Calculated properties

Calculations on tetragonal Sn$_3$U (No. 123) with r²SCAN yield a total magnetic moment per atom of 0.00 μ_B/atom. With r²SCAN, we obtain for PbHgSe2 (P4/mmm) a length of lattice vector a of 4.061 angstrom, a c of 13.11 angstrom, a mass density of 8.692 g/cm³ and a nearest-neighbor distance averaged over all atoms of 2.912 angstrom.